{"compound": "OH-terminated amorphous SiO2 (4.1 OH nm⁻²)", "system": "band of the umbrella of CH3 bonded to Si (3 modes per cell) at the reacting site after the step O-H* + SiMe3Cl → O-SiMe3* + HCl, simulation cell of 1.5 nm²", "method": "DFT (PBEsol)", "remark": "such values missed their lab check in r2SCAN+rVV10; one small patch, and a learned potential made the glass; the product may have lower forms", "harmonic band position averaged over modes with intensities as weights [cm^-1]": 1211}
{"compound": "adsorbate-free Si(001)-(2x1)", "system": "band of the wag of PH2 bonded to Si (one mode per cell) at the reacting site after the step PH3(g) → PH2* + H* (at the two atoms of one dimer (bare Si and bare C)), simulation cell of 2.4 nm²", "method": "rev-vdW-DF2", "remark": "the product may have lower forms", "vibrational frequency in the harmonic approximation [cm^-1]": 625}
{"compound": "beta-Si3N4", "system": "P at the Si position neighboring B at the Si position, charge 0, C1 symmetry, local vibrational mode: the highest of 6, mostly of atoms other than the defect's P and B, in a phonon gap", "method": "DFT (r2SCAN)", "remark": "its lab check passed, but had no case like this", "vibrational frequency in the harmonic approximation [cm^-1]": 832}
{"compound": "HfO2(-111) (monoclinic, hydroxylated, terminal OH 2.3/nm², bridging OH 2.3/nm²)", "system": "band of the symmetric W-F stretch of F bonded to W (mixed with the bend of OH bonded to two Hf; one mode per cell) at the reacting site after the step O-H* + WF6 → O-WF5* + HF, simulation cell of 1.3 nm²", "method": "r2SCAN+rVV10", "remark": "such values missed their lab check in r2SCAN+rVV10; the product may have lower forms", "vibrational frequency in the harmonic approximation [cm^-1]": 710, "harmonic band position after H → D exchange [cm^-1]": 712}